Calculated properties

When Cu2 O2 Sr1 in I4<sub>1</sub>/amd (+2% (001) biaxial strain, out-of-plane dimension fixed) is calculated with rigid-ion Morse (force field) (remark: doubtful: it relaxed to a cell whose proportions differ from the given one's by over 8%), the strain energy E<sub>s</sub> is 3.771 meV atom⁻¹ and the average in-plane stress (tensile positive) is 2.095 GPa.

When Al1 Co4 Ti5 in P4/mmm (ε<sub>biax</sub> = -2% in the (110) plane) is calculated with PET-OMat-S (machine-learned potential), the strain energy E<sub>s</sub> is 7.963 meV atom⁻¹ and the average in-plane stress (tensile positive) is -4.732 GPa.

When tetragonal calcium titanium oxide perovskite (ε<sub>biax</sub> = -1.5% in the (001) plane) is calculated with rigid-ion Morse (force field), the strain energy E<sub>s</sub> is 4.644 meV atom⁻¹ and the average in-plane stress (tensile positive) is -4.490 GPa.

When Ag2 Ba1 Se3 Sn1 Te1 in P1 (-3% (001) biaxial strain, out-of-plane dimension fixed) is calculated with DFT (LDA), the strain energy E<sub>s</sub> is 12.49 meV atom⁻¹ and the average in-plane stress (tensile positive) is -2.489 GPa.

When FeB (iron monoboride) in Cmcm (under uniaxial strain of +1.5% in the [010] direction, other dimensions fixed) is calculated with TPSS (remark: doubtful), the strain energy E<sub>s</sub> is 2.293 meV atom⁻¹ and the stress along the uniaxial loading direction (positive for tension) is 6.562 GPa.

We ran PET-OMat-S (machine-learned potential) on CsRbV2N4 in F-43m (-3.6% biaxial strain in the (001) plane) and found that its strain energy E<sub>s</sub> is 15.99 meV atom⁻¹ and its average in-plane stress (tensile positive) is -3.885 GPa.

When Br1 I1 K1 Rb1 in P4/mmm (ε<sub>biax</sub> = +1.6% in the (110) plane) is calculated with DFT (LDA), the strain energy E<sub>s</sub> is 2.611 meV atom⁻¹ and the average in-plane stress (tensile positive) is 0.634 GPa.

When Ag1 Cu5 Ni2 in C2/m (+2% (010) biaxial strain, out-of-plane dimension fixed) is calculated with DFT-PBEsol (remark: doubtful), the strain energy E<sub>s</sub> is 10.68 meV atom⁻¹.